DFT results

With r²SCAN+rVV10, we obtain for Ba2AlSnS5 (Cmc21) a net moment of 0.00 μB/atom.

Calculations on RbMnSnBr5 (rubidium manganese tin bromide) (C2/c) with r²SCAN+U+rVV10 yield a net moment of 0.00 μB/atom.